Calculations on the (100) cubic ZrNbC₂ surface [Fd3̄m] with r²SCAN yield a vacuum work function of 3.45 eV.